Computed values

Compound & Space group & Case & Functional & Work function φ [eV] \\
\hline
Sn1 Ti2 V1 & - & slab model of the (110) surface, about 12 Å thick (on the ordered crystal's own axes) & DFT (LDA) & 4.36 \\
TiMoSe4 & Cm & sheet, 4 layers & rVV10 & 5.75 \\